With HSE06, we obtain for the Sc4ZrRh5(110) surface (#123) (4.5 Å film) (remark: doubtful) an electronic DOS in a window of about ±0.2 eV centered on the Fermi energy of 0.458 states/eV per atom. With r²SCAN, we obtain for the (001) surface of Rh4Pd (Immm) (20.2 Å film) an electronic DOS in a window of about ±0.2 eV centered on the Fermi energy of 1.663 states/eV per atom.